First-principles data

Zn2Si2PAs3 (C2) by r2SCAN meta-GGA (remark: doubtful: it includes the strain energy of another functional's geometry) -> ΔE<sub>f</sub> -0.31 eV/atom